Computed values

compound; symmetry; method; computed energy gap [eV]
hafnium tantalum niobium carbide HfTa2NbC4; R3m; HISS; 0.00